First-principles data

We ran PET-OMat-S (machine-learned potential) on CdMnAsCl in R3m (biaxial ε_∥ = +1%, (10-10) plane) (remark: not the ground state) and found that its energy relative to the unstrained cell is 0.496 meV/atom and its mean in-plane stress, positive in tension is 0.307 GPa.
We ran PBEsol on HfWO5 in Pm ((001) plane strained biaxially by +2%, remaining dimensions unchanged) and found that its energy relative to the unstrained cell is 12.17 meV/atom and its mean in-plane stress, positive in tension is 7.288 GPa.
When PdPtSn8 in C222 (uniaxially strained by +3% along [100], zero transverse strain) is calculated with r²SCAN, the energy relative to the unstrained cell is 6.929 meV/atom and the uniaxial stress, positive in tension is 3.157 GPa.
We ran PBEsol on Ti2Pt2GeSi in Pmn21 (under uniaxial strain of -1% in the [010] direction) and found that its energy relative to the unstrained cell is 0.977 meV/atom and its uniaxial stress, positive in tension is -1.959 GPa.
We ran r²SCAN on Ga7Te10 in R32 (under uniaxial strain of -2.4% in the [1-100] direction) and found that its energy relative to the unstrained cell is 2.243 meV/atom and its uniaxial stress, positive in tension is -0.880 GPa.
When a sheet of WTe2 (+1.5% biaxial strain in its plane) is calculated with SevenNet-0 (machine-learned potential), the energy relative to the unstrained cell is 3.200 meV/atom and the mean in-plane stress, positive in tension is 0.877 N/m.
We ran MACE-MPA-0+D3(BJ) (machine-learned potential) on SnPtS4 in C2/m (biaxial ε_∥ = +2%, (100) plane) and found that its energy relative to the unstrained cell is 8.593 meV/atom and its mean in-plane stress, positive in tension is 3.348 GPa.
We ran PET-OMAD-S+D3(BJ) (machine-learned potential) on NaLiH2 in P4/mmm (biaxial ε_∥ = +1%, (001) plane) and found that its energy relative to the unstrained cell is 0.441 meV/atom and its mean in-plane stress, positive in tension is 0.634 GPa.
We ran PET-OMAD-S (machine-learned potential) on anti-NiAs-type NbN (biaxial ε_∥ = -2%, (10-10) plane) and found that its energy relative to the unstrained cell is 14.72 meV/atom and its mean in-plane stress, positive in tension is -11.53 GPa.
When BaSrScNbO6 in P4/nmm (uniaxially strained by -3.6% along [110], zero transverse strain) is calculated with PBE (remark: doubtful), the energy relative to the unstrained cell is 19.48 meV/atom.
We ran PBE+D3 on cubic ZnS (biaxial ε_∥ = +3%, (001) plane) and found that its energy relative to the unstrained cell is 9.717 meV/atom and its mean in-plane stress, positive in tension is 2.482 GPa.
When L10-ordered MnGa (biaxial ε_∥ = +1%, (001) plane) is calculated with MACE-MPA-0 (machine-learned potential), the energy relative to the unstrained cell is 1.037 meV/atom and the mean in-plane stress, positive in tension is 1.181 GPa.
When Sr2Ti2Sb2OF2 in I4/mmm ((001) plane strained biaxially by +1.5%, remaining dimensions unchanged) is calculated with PET-OMat-S (machine-learned potential), the energy relative to the unstrained cell is 5.358 meV/atom and the mean in-plane stress, positive in tension is 2.709 GPa.
We ran PBE on Ga4AlAsPSb3 in Cm (under uniaxial strain of +3% in the [001] direction) and found that its energy relative to the unstrained cell is 7.240 meV/atom and its uniaxial stress, positive in tension is 2.864 GPa.
When A-type Gd2O3 (biaxial ε_∥ = -0.5%, (0001) plane) is calculated with rigid-ion Morse (force field), the energy relative to the unstrained cell is 0.436 meV/atom and the mean in-plane stress, positive in tension is -0.952 GPa.
We ran PBE on SnGe2Te3 in Cm (biaxial ε_∥ = -1%, (100) plane) and found that its energy relative to the unstrained cell is 1.859 meV/atom and its mean in-plane stress, positive in tension is -0.980 GPa.
We ran MACE-MPA-0 (machine-learned potential) on Co5Pd2 in C2/m (biaxial ε_∥ = -1.5%, (100) plane) and found that its energy relative to the unstrained cell is 5.899 meV/atom and its mean in-plane stress, positive in tension is -5.232 GPa.
We ran MACE-MPA-0 (machine-learned potential) on Pb2SeTe in Pmc21 (biaxial ε_∥ = +3%, (100) plane) and found that its energy relative to the unstrained cell is 8.114 meV/atom and its mean in-plane stress, positive in tension is 1.195 GPa.
We ran PBE on Mg3ZnO4 in Pm-3m (+3.6% shear, axes [001] and [110]) and found that its energy relative to the unstrained cell is 4.920 meV/atom and its shear stress is 4.500 GPa.
When In2Ga2SeTe3 in Fmm2 (biaxial ε_∥ = -3%, (100) plane) is calculated with MACE-MPA-0 (machine-learned potential), the energy relative to the unstrained cell is 6.289 meV/atom and the mean in-plane stress, positive in tension is -1.195 GPa.
We ran PET-OMAD-S (machine-learned potential) on Au3AgSn4 in R3 ((0001) plane strained biaxially by +1%, remaining dimensions unchanged) and found that its energy relative to the unstrained cell is 2.316 meV/atom and its mean in-plane stress, positive in tension is 1.732 GPa.
When HfTi4N5 in I4/m (under uniaxial strain of +3% in the [001] direction) is calculated with GFN1-xTB (tight binding), the energy relative to the unstrained cell is 8.017 meV/atom and the uniaxial stress, positive in tension is 8.097 GPa.
We ran PET-MAD-S 1.6 (machine-learned potential) on In3PAsSb in Imm2 (biaxial ε_∥ = +0.75%, (100) plane) and found that its energy relative to the unstrained cell is 1.040 meV/atom and its mean in-plane stress, positive in tension is 0.745 GPa.
We ran PET-OMAD-S (machine-learned potential) on a sheet of CdGeI6 (biaxial in-plane strain ε = +1.6%) and found that its energy relative to the unstrained cell is 1.512 meV/atom and its mean in-plane stress, positive in tension is 0.274 N/m.
We ran PBE on LaRu3Si2 in P6/mmm (under uniaxial strain of -3% in the [0001] direction) (remark: doubtful) and found that its energy relative to the unstrained cell is 1.728 meV/atom.
When GaAlSb2 in P3m1 (biaxial ε_∥ = -1.5%, (11-20) plane) is calculated with LDA, the energy relative to the unstrained cell is 4.778 meV/atom and the mean in-plane stress, positive in tension is -1.829 GPa.
When In2AlGaN4 in P3m1 (under uniaxial strain of +1.6% in the [11-20] direction) is calculated with PBE (remark: doubtful: it includes the strain energy of another functional's geometry), the energy relative to the unstrained cell is -0.576 meV/atom.
We ran PET-MAD-S 1.6 (machine-learned potential) on cubic BaTiO3 (under uniaxial strain of +1% in the [111] direction) and found that its energy relative to the unstrained cell is 1.169 meV/atom and its uniaxial stress, positive in tension is 2.943 GPa.
When La2NiO4 in Fmmm (biaxial ε_∥ = -1.2%, (110) plane) is calculated with PET-OMat-S (machine-learned potential), the energy relative to the unstrained cell is 2.798 meV/atom and the mean in-plane stress, positive in tension is -2.789 GPa.
We ran PBEsol on Nb4As3P in C2 (biaxial ε_∥ = -1.6%, (010) plane) and found that its energy relative to the unstrained cell is 9.666 meV/atom and its mean in-plane stress, positive in tension is -5.706 GPa.
We ran MACE-MPA-0 (machine-learned potential) on MgZr2TiBi2 in Immm (biaxial ε_∥ = +1%, (001) plane) (remark: doubtful: it relaxed to a cell whose proportions differ from the given one's by over 8%) and found that its energy relative to the unstrained cell is 1.475 meV/atom and its mean in-plane stress, positive in tension is 1.051 GPa.
We ran rev-vdW-DF2 on WMoS3Se in P3m1 (biaxial ε_∥ = +0.8%, (0001) plane) and found that its energy relative to the unstrained cell is 2.040 meV/atom and its mean in-plane stress, positive in tension is 2.145 GPa.